Simulation summary

DD-PBE0 on HSE06 geometries gives the As_Ge-V_Ge associate in diamond-cubic germanium (at the measured lattice, charge -2, spin 1/2, about Cs symmetry, nucleus: As with 3 Ge at 2.47 to 2.48 Å, part of the defect, 3.52 Å from the atom with the most spin) (remark: probably depends on the cell's size; sensitive to the k-mesh; the isotropic part lacks core polarization) an isotropic ⁷⁵As hyperfine coupling a of -6.51 MHz and an axial ⁷⁵As hyperfine coupling b (A∥ = a + 2b) of 0.98 MHz.
r2SCAN meta-GGA gives the P21/c monoclinic phase of HfO₂ with Be dopants at 3.12% of cation sites and charge-neutralizing O vacancies at 1.56% of sites (epitaxial constraint: polar phase (111), biaxial strain -2%, orientation of lowest energy for this phase, 1 SQS, Hf₃₁BeO₆₃) (remark: not checked against measurements; the monoclinic phase is strongly distorted) an energy relative to the polar Pca21 film of -24.7 meV per formula unit.
RPBE on r2SCAN geometries predicts that Pd on C's site in Ti3SiC2 (P63/mmc) (remark: not checked against measurements) has a solution energy (against bulk Pd and diamond) of 4.92 eV.
ωB97M-V//r2SCAN+rVV10 predicts that a neutral Ga atom on In's site in clean InP (111)A substrate with the (2×2) surface structure (in-plane supercell area 1.80 nm²) (remark: r2SCAN+rVV10 missed its lab check) has a segregation energy from the fifth atomic layer to the top atomic layer (negative if favourable) of 0.02 eV and a segregation energy from the fifth atomic layer to the third atomic layer (negative if favourable) of -0.02 eV.
HSE06 on r2SCAN geometries predicts that Bi-doped ZnO (P63mc, 6.25% of Zn sites substituted, 2.6×10²¹ cm⁻³) (non-SOC calculation, ordered array of neutral impurities, host at its undoped r2SCAN lattice constants) (remark: not checked against measurements) has a mean energy of the Bi p level in the conduction band (above the valence band edge) of 5.17 eV, a bottom of the Bi p level in the conduction band (above the valence band edge) of 4.84 eV, a top of the Bi p level in the conduction band (above the valence band edge) of 5.80 eV, a filling of the Bi p level in the conduction band of 0.0 % and a share on Bi of the Bi p level in the conduction band of 38 %.
rev-vdW-DF2//r2SCAN+rVV10 predicts that C54-type TiSi₂(001), clean and reconstructed, after F adsorption at 15.3 nm⁻² (1.57 nm² slab cell) (remark: a rebuilt layer, which a real surface needn't reach) has a work function of 5.60 eV and a change in work function from the unmodified surface of 1.02 eV.
r2SCAN meta-GGA gives an O atom (bonded to 4 Zn; 2.85 Å from the defect) at interstitial H (charge -1; as H on metal; nearest metals Zn at 1.6 Å, Zn at 1.9 Å, Zn at 2.7 Å, Ga at 2.9 Å and Zn at 3.3 Å) in In-Ga-Zn oxide (amorphous, 1:3:6 metal atomic ratio) (remark: not checked against measurements; a learned potential made the glass; usually not the lowest form at this charge; includes a lasting rearrangement of the glass; without the cell's charged background, about 0.2 eV higher per unit of positive charge; with the core hole its sign may differ) an initial-state O 1s binding-energy shift (relative to its element's mean in the defect-free film) of -0.21 eV and an initial-state O 1s binding-energy shift (relative to the same atom without the defect) of -0.18 eV.
r2SCAN ΔSCF on r2SCAN+rVV10 geometries predicts that a C atom (in C2H5; bonded to 3 H and C, and to W of the surface; one of 2 alike) of the adsorbed product of the step ZnEt* → Zn* + Et* (earlier: ZnEt2 dissociates at its bond to Et) on bare W(110) (coverage 0.88 per nm²) (remark: its lab check passed, but had no case like this; the product may have lower forms) has a core-level C 1s binding energy (from the Fermi level, calibrated to one measured line) of 285.12 eV.
DD-PBE0 on HSE06 geometries predicts that F on O's site next to In on Hf's site in monoclinic HfO2 (P21/c) (charge -1, spin 1/2, on the O site with 3 Hf at a mean 2.08 Å, about C1 symmetry, nucleus: O with 3 Hf at 2.10 to 2.16 Å and 1 In at 2.33 Å, 2.33 Å from the atom with the most spin) (remark: this charge is never the stable one) has an isotropic ¹⁷O hyperfine coupling a of -117 MHz, an axial ¹⁷O hyperfine coupling b (A∥ = a + 2b) of -6.47 MHz, a quadrupole coupling eQVzz/h of ¹⁷O of -0.54 MHz and a net spin on the atom (in its Voronoi cell) of 0.075 electrons.
r2SCAN+rVV10 gives the etch step (*O)SiF3 + HF(g) + H2O(g) → *OH + H2O(g) + SiF4(g) (HF breaking the last Si-O back bond, with H2O as the proton's relay; once the site has reacted with 2 HF) on low-cristobalite SiO₂(101) with 4.9 NH₂ per square nanometre (A_cell = 1.63 nm²) (remark: the saddle covers only a later part of the step; the surface is metastable, as it has a lower form; so low a frequency is only rough) a lower bound on the transition state's imaginary frequency of 108 cm-1.
LAK on r2SCAN geometries predicts that an In atom (neighbours O at 2.13, 2.14, 2.15, 2.16 and 2.25 Å; nearest metal In at 3.18 Å; 4.89 Å from the defect) at an O vacancy with one H 2.7 Å away (charge 0; as H on metal; the missing O was bonded to 1 In, 1 Ga and 1 Zn; the metals nearest to the vacant site are In at 2.0 Å, Zn at 2.1 Å, Zn at 2.3 Å, Zn at 3.1 Å and In at 3.2 Å) in amorphous InGaZnO₄ (remark: a learned potential made the glass; the structure isn't a minimum in HSE06; it may ionize in a larger cell; this form is never the stable one in HSE06) has a net s spin on the atom (in its PAW sphere) of 0.009 electrons, a net p spin on the atom (in its PAW sphere) of 0.003 electrons and a net d spin on the atom (in its PAW sphere) of 0.000 electrons.
HSE06-D3(BJ)//r2SCAN+rVV10 predicts that the etch step F(g) → F (on its neighbour Si), with the surface's Si-Si parted (the first reaction of F• near the C-Si back bond of (*Si)CF3; once the site has reacted with 2 F2; C in place of the reacting Si atom) on Si(100)-(2×1), with one F on each dimer atom (1.18 nm² cell) (remark: not checked against measurements) has a reaction energy (from the separated reactants to the product) of -3.31 eV.